When Mg at the Σ17 (410)[001] symmetric tilt grain boundary in fcc Cu (dopant on Cu site, 3.79 dopant atoms/nm²) is calculated with r2SCAN meta-GGA, the shortest Mg-Cu distance is 2.67 Å, the Bader charge of the Mg solute is 1.60 e and the expansion normal to the boundary, relative to the clean one is 0.13 Å.